We ran vdW-DF-cx on Mg2V2I3Br5 (space group Cm) (remark: not the ground state; doubtful: it includes the strain energy of another functional's geometry) and found that its excess enthalpy over a mechanical mixture of P2/m MgVI4 and P2/m MgVBr4 is 5.183 meV atom⁻¹.